Crystal & Space group & Functional & Result \\
\hline
ZnCo3Fe8O16 & P1 & r2SCAN+U & lowest optical vibration at Γ 121 cm⁻¹ \\
Mo2O3 (molybdenum oxide) & R-3c, #167 & r2SCAN+U & lowest optical vibration at Γ 180 cm⁻¹ \\
VO (vanadium oxide) & Pmmn, #59 & r2SCAN+U & lowest optical vibration at Γ 197 cm⁻¹ \\
Al2TeS2 & I41md, #109 & r2SCAN+rVV10 & lowest optical vibration at Γ 62 cm⁻¹; highest vibration at Γ, with the longitudinal shift 503 cm⁻¹; mean frequency of the polar vibrations 162 cm⁻¹ \\
Mg3ZnTe4 (magnesium zinc telluride) & P-43m, #215 & r2SCAN+rVV10 & lowest optical vibration at Γ 55 cm⁻¹; highest vibration at Γ, with the longitudinal shift 296 cm⁻¹; mean frequency of the polar vibrations 210 cm⁻¹ \\
SiTe & Cmc21 & r2SCAN+rVV10 & lowest optical vibration at Γ 58 cm⁻¹; highest vibration at Γ, with the longitudinal shift 510 cm⁻¹; mean frequency of the polar vibrations 83 cm⁻¹ \\
intermetallic Ba4Sn2Bi5 & P2/m, #10 & r2SCAN & lowest optical vibration at Γ 25 cm⁻¹; highest vibration at Γ, without the longitudinal shift 156 cm⁻¹ \\
PbNi2V2O8 (lead nickel vanadium oxide) & I41cd, #110 & r2SCAN & lowest optical vibration at Γ 56 cm⁻¹ \\
trirutile CoSb2O6 & - & r2SCAN+U & lowest optical vibration at Γ 108 cm⁻¹ \\
Gd3CuO6 (gadolinium copper oxide) & Cmmm, #65 & r2SCAN+U & lowest optical vibration at Γ -55 cm⁻¹ \\
GaSiTe & R-3m & r2SCAN+D4 & lowest optical vibration at Γ 43 cm⁻¹; highest vibration at Γ, with the longitudinal shift 464 cm⁻¹; largest principal static permittivity 11.91 \\
Ca2VO3 (calcium vanadium oxide) & P-3m1, #164 & r2SCAN & lowest optical vibration at Γ 178 cm⁻¹ \\
LiLa2FeO6 (lithium lanthanum iron oxide) & R-3, #148 & r2SCAN & lowest optical vibration at Γ 64 cm⁻¹ \\
LiNbO3-type MnTiO3 & - & r2SCAN+U & lowest optical vibration at Γ 160 cm⁻¹ \\
Lu6WO12 (lutetium tungsten oxide) & R-3, #148 & r2SCAN+rVV10 & lowest optical vibration at Γ 83 cm⁻¹; highest vibration at Γ, with the longitudinal shift 808 cm⁻¹ \\
Nb-1212 (Sr2GdCu2NbO8) & I4/mcm, #140 & r2SCAN+U & lowest optical vibration at Γ -88 cm⁻¹ \\
CsCr(SO4)2 & C2/m, #12 & r2SCAN+U & lowest optical vibration at Γ 54 cm⁻¹ \\
CuNiO2 (copper nickel oxide) & C2/m, #12 & r2SCAN+U & lowest optical vibration at Γ 147 cm⁻¹ \\
Sr2LuRuO6 & P21/c & r2SCAN & lowest optical vibration at Γ 85 cm⁻¹ \\
K2CuTaSe4 (potassium copper tantalum selenide) & Fddd, #70 & r2SCAN+rVV10 & lowest optical vibration at Γ 21 cm⁻¹; highest vibration at Γ, with the longitudinal shift 298 cm⁻¹; polar coupling factor 1/ε∞ − 1/ε0 0.0818 \\
Sr3Ga2O6 (strontium gallium oxide) & I4/mmm, #139 & r2SCAN & lowest optical vibration at Γ 85 cm⁻¹ \\
CdNi2TeO6 & R3, #146 & r2SCAN+U & lowest optical vibration at Γ 116 cm⁻¹ \\
KSbS2 & P21/c, #14 & r2SCAN+rVV10 & lowest optical vibration at Γ 32 cm⁻¹; highest vibration at Γ, with the longitudinal shift 360 cm⁻¹; mean frequency of the polar vibrations 72 cm⁻¹ \\
SbO(PO4) & C2/c, #15 & r2SCAN+rVV10 & lowest optical vibration at Γ 63 cm⁻¹; highest vibration at Γ, with the longitudinal shift 1203 cm⁻¹ \\